r2SCANh predicts that triclinic Cd7TlP16 (space group P1) has a magnetic moment of 0.00 μB per atom.

LDA gives cubic Ni5Zn8 (space group I-43m) a compression modulus of 168 GPa.

r2SCAN predicts that monoclinic Tl3Sc5O12 (space group Pm) has a formation energy per atom of -2.64 eV per atom.

r2SCAN gives a (310)-oriented surface of tetragonal MgTa4C5 (space group I4/m) a specific surface energy of 1.59 J/m^2.